Computed values

Calculations on BaSr3O8 (Fmmm) (-2% uniaxial strain along [001]) with vdW-DF yield a theoretical E_g^dir of 1.815 eV.
With PET-MAD-S 1.6 (machine-learned potential), we obtain for Cu1 In1 Te2 (No. 160) a compression modulus of 45 GPa. Experiment gives Cu1 In1 Te2 (chalcopyrite, I-42d) a bulk modulus of 45.4 GPa.